DFT results

Pd2BiTe in P-6m2 by r2SCAN meta-GGA => formation energy -0.35 eV/atom
Nb3SiN in Cmcm by r2SCAN meta-GGA => formation energy -0.93 eV/atom
Sr5Mo2N7 in P-1 by HSE06 hybrid DFT => formation energy -0.92 eV/atom
Sc5GeSe5 in C2/m by r2SCAN meta-GGA => formation energy -1.79 eV/atom
Nb2Mn3Si in P63/mmc by r2SCAN meta-GGA => formation energy -0.31 eV/atom
TlPr4Te3 in I4/mmm by r2SCAN+rVV10 => formation energy -1.47 eV/atom
Rb3PdO2 in Pnnm by r2SCAN meta-GGA => formation energy -0.97 eV/atom
LiNbN2 in Pnma by HSE06 hybrid DFT => formation energy -1.03 eV/atom
TbFe2B2 in I4/mmm by r2SCAN meta-GGA => formation energy -0.34 eV/atom
Ca2In2SeS4 in P-3m1 by r2SCAN+rVV10 => formation energy -1.46 eV/atom
stannite copper cadmium germanium selenide in I-42m by r2SCAN+rVV10 => formation energy -0.40 eV/atom
ZrCoBe in Cmcm by r2SCAN meta-GGA => formation energy -0.24 eV/atom
Ca2YO3 in Immm by r2SCAN meta-GGA => formation energy -3.13 eV/atom
chalcopyrite copper gallium diselenide by r2SCAN meta-GGA => formation energy -0.57 eV/atom [lab value: formation enthalpy -316.6 kJ/mol, or -0.8203 eV/atom]
ScPdGe in P-62m by r2SCAN+rVV10 => formation energy -0.99 eV/atom
alpha-strontium metatantalate by r2SCANh => formation energy -3.31 eV/atom
ThB2O5 in C2/c by r2SCAN meta-GGA => formation energy -3.18 eV/atom
Ag2HgGeSe2S2 in Pmn21 by HSE06 hybrid DFT => formation energy -0.30 eV/atom
Ca4Fe9O17 in P1 by r2SCAN+U => formation energy -2.13 eV/atom
SrTa6O16 in Cm by r2SCANh => formation energy -3.18 eV/atom
Sc2SnTe4 in Pnma by HSE06 hybrid DFT => formation energy -1.08 eV/atom
AuAs2 in Pa-3 by r2SCAN meta-GGA => formation energy 0.00 eV/atom
BaTa6O16 in Amm2 by r2SCANh => formation energy -3.17 eV/atom
wurtzite InP in P63mc by HSE06+D3 => formation energy -0.29 eV/atom [lab value: InP (sphalerite, F-43m): formation enthalpy -22 kcal/mol (298 K)]